crystal; symmetry; case; method; remark; result
reaction SiH3CH3* → CH3* + SiH3* on Co/Si-terminated CoSi(100) precovered with 1.9 (EtCp) per nm²; -; cell cross-section 1.56 nm^2; harmonic transition-state theory on r²SCAN+rVV10//rev-vdW-DF2; "the same calculation in rev-vdW-DF2 missed its lab check on clean surfaces' barriers; it may split as it lands; the slab's lower magnetic state isn't used"; "log10 of the forward rate constant in s⁻¹ (200 °C) 1.5; log10 of the forward rate constant in s⁻¹ (300 °C) 3.3; log10 of the forward rate constant in s⁻¹ (400 °C) 4.6"
bixbyite In2O3; Ia-3, #206; cobalt substitutional on indium, charge -1, spin 3/2, on the In site with 6 O at a mean 2.19 Å, about C2 symmetry, nucleus: In with 6 O at 2.16 to 2.21 Å, 3.78 Å from the atom with the most spin, mean of 2 alike; HSE; "rough, as it's sensitive to the k-mesh; the isotropic part lacks core polarization"; "isotropic ¹¹⁵In hyperfine coupling a 8.12 MHz; axial ¹¹⁵In hyperfine coupling b (A∥ = a + 2b) 0.55 MHz"
sapphire (Al2O3); -; carbon-hafnium pair (C(O)–Hf(Al)), charge 0, spin 1/2, about C1 symmetry, nucleus: O with 4 Al at 1.86 to 1.97 Å, 2.63 Å from the atom with the most spin; HSE; -; "principal ¹⁷O hyperfine value (smallest in size) -19.1 MHz; principal ¹⁷O hyperfine value (middle in size) -19.1 MHz; principal ¹⁷O hyperfine value (largest in size) -35.5 MHz; core-polarization part of the isotropic ¹⁷O hyperfine coupling 3.97 MHz"
TiSi2O6 in the amorphous state; -; one CO molecule, at rest in the lowest-energy site of one cell, centered 2.92 Å from the nearest atom of the pristine glass, shortest contact C–Ti 2.50 Å; r²SCAN+rVV10; "a learned potential made the glass; bonds of the glass change"; "harmonic wavenumber of the guest with the glass held still (highest mode) 2220 cm-1; harmonic wavenumber of the guest with the glass held still (2nd highest mode) 300 cm-1; harmonic wavenumber of the guest with the glass held still (3rd highest mode) 240 cm-1; harmonic wavenumber of the guest with the glass held still (4th highest mode) 130 cm-1; harmonic wavenumber of the guest with the glass held still (5th highest mode) 100 cm-1; harmonic wavenumber of the guest with the glass held still (6th highest mode) 60 cm-1"
the gas-phase dissociative ionization e⁻ + MgCl(NiPr2) → MgCl + NiPr2⁺ (rearranged) + 2 e⁻; -; -; B2GP-PLYP-D3(BJ)//ωB97X-D3(BJ); not checked against measurements; thermochemical threshold energy at 0 K 7.66 eV
GaN; -; magnesium-vacancy pair (Mg(Ga)–V(Ga)), N↑ − N↓ equivalent to 2 μB at q = -2 and 1 μB at q = -3; DD-r²SCAN; "the pair isn't bound at some charges; such values missed their lab check"; emission width at 0 K (hole capture at charge -3) 0.39 eV
Ti5Si3; P6_3/mcm, #193; Mn5Si3-type, uniaxial tension along [0001], other stress components relaxed; r²SCAN; "run without spin, though a magnetic state lies lower at the highest stress; past the first instability in r2SCAN"; "shortest Ti-Ti distance (among the unstrained crystal's neighbours, at the highest stress) 3.13 Å; longest Ti-Ti distance (among the unstrained crystal's neighbours, at the highest stress) 3.17 Å; shortest Ti-Si distance (among the unstrained crystal's neighbours, at the highest stress) 2.5 Å; longest Ti-Si distance (among the unstrained crystal's neighbours, at the highest stress) 3.30 Å; shortest Si-Si distance (among the unstrained crystal's neighbours, at the highest stress) 3.48 Å; longest Si-Si distance (among the unstrained crystal's neighbours, at the highest stress) 3.48 Å"
monoclinic ZrO2; P21/c; Ga on Zr's site next to Ge on Zr's site, charge -1, atom: O with 1 Ge at 1.88 Å and 2 Zr at 2.20 to 2.22 Å, 1.9 Å from the defect; HSE06 ΔSCF on r²SCAN geometries; such values missed their lab check; "core-level O 1s binding-energy shift (relative to the same site in the perfect crystal) -0.31 eV; core-level O 1s binding-energy shift (relative to the mean over O's sites in the perfect crystal) -0.06 eV"